Simulation summary

At the DFT (PBEsol) level, tetragonal BaZnAl3 intermetallic (No. 119) shows a density of states N(E) averaged over approximately EF ± 0.2 eV of 0.344 states/eV per atom, a G_VRH of 34.27 GPa, a Hill-averaged Young's modulus of 85.15 GPa, a C11 of 96.68 GPa, a C12 of 17.89 GPa and a C13 of 44.65 GPa. According to DFT (PBEsol), the (10-10) surface of GaAl5 (P-3m1) (7.4 Å film) has a density of states N(E) averaged over approximately EF ± 0.2 eV of 0.436 states/eV per atom. At the r2SCAN meta-GGA level, the (110) face of cubic HfIr2Zn intermetallic (No. 225) (slab thickness = 6.6 Å) (remark: doubtful) shows a density of states N(E) averaged over approximately EF ± 0.2 eV of 0.514 states/eV per atom. According to DFT (PBEsol), a film with its surfaces parallel to the (100) planes of FeIr2Pt intermetallic (roughly 8 Å in thickness, outermost Fe sites occupied by Mn) has a density of states N(E) averaged over approximately EF ± 0.2 eV of 1.013 states/eV per atom, a spin polarization near the Fermi level of 6.24 % and a largest local spin magnetic moment μ_spin of 3.777 Bohr magnetons. At the HSE06 hybrid DFT level, the (110) face of tetragonal Sc4ZrRh5 intermetallic (No. 123) (slab thickness = 9.0 Å) shows a density of states N(E) averaged over approximately EF ± 0.2 eV of 0.449 states/eV per atom. According to optB88-vdW, the (110) face of monoclinic Au4Sn2Bi3 intermetallic (No. 12) (slab thickness = 7.9 Å) has a density of states N(E) averaged over approximately EF ± 0.2 eV of 0.364 states/eV per atom. At the vdW-DF2 level, the (001) face of orthorhombic TaRh2 intermetallic (No. 63) (slab thickness = 9.7 Å) shows a density of states N(E) averaged over approximately EF ± 0.2 eV of 0.679 states/eV per atom. According to HISS, the (0001) surface of TaW2Mo2 (R-3m) (13.7 Å film) has a density of states N(E) averaged over approximately EF ± 0.2 eV of 0.487 states/eV per atom. At the GAM level, the (001) face of NaCl-type cerium monoxide (slab thickness = 7.4 Å) shows a density of states N(E) averaged over approximately EF ± 0.2 eV of 6.059 states/eV per atom. According to r2SCAN+SOC, the (10-10) face of hexagonal YRu2 intermetallic (No. 194) (slab thickness = 4.5 Å) has a density of states N(E) averaged over approximately EF ± 0.2 eV of 1.352 states/eV per atom. At the r2SCAN+SOC level, the (001) face of cubic SrPdP (strontium palladium phosphide) (No. 198) (slab thickness = 6.4 Å) shows a density of states N(E) averaged over approximately EF ± 0.2 eV of 0.433 states/eV per atom. At the r2SCAN+SOC level, orthorhombic SrMg4Ga2 intermetallic (No. 65) shows a density of states N(E) averaged over approximately EF ± 0.2 eV of 0.391 states/eV per atom. At the r2SCAN meta-GGA level, the (100) face of monoclinic Ta6WC7 (tantalum tungsten carbide) (No. 12) (slab thickness = 9.8 Å) shows a density of states N(E) averaged over approximately EF ± 0.2 eV of 0.375 states/eV per atom. At the TASK level, the (110) face of tetragonal Pt8Sn intermetallic (No. 139) (slab thickness = 11.8 Å) shows a density of states N(E) averaged over approximately EF ± 0.2 eV of 1.000 states/eV per atom. At the DFT (PBEsol) level, the (0001) surface of Ti3Nb2Al2 (R-3m) (6.7 Å film) shows a density of states N(E) averaged over approximately EF ± 0.2 eV of 1.546 states/eV per atom. According to r2SCAN meta-GGA, a (101) film of HfPt2 (about 13 Å thick ({301} on the underlying tetragonal axes)) has a density of states N(E) averaged over approximately EF ± 0.2 eV of 0.427 states/eV per atom.